| crystal | space group | case | functional | remark | result |
|---|---|---|---|---|---|
| aluminum (Al) | I4/mmm | Be_{Al}, 1 in every 36 substituted | r2SCAN-L | doubtful: it includes the strain energy of another functional's geometry | substitutional energy 0.62 eV |
| CaSb2F12 | C2 | atomically thin sheet, 1L nanosheet | DFT-LDA | - | EA 6.28 eV |
| (110)-oriented ordered GaP0.5Sb0.5 surface | I-42d | 16.3 Å slab | DFT-LDA | doubtful: the result may owe much to the strain of another method's geometry | theoretical smallest valence-to-conduction band gap at the same k-point 0.939 eV |
| Ru6Al5P | Immm | - | HSE06 hybrid DFT | - | theoretical Eg 0.00 eV |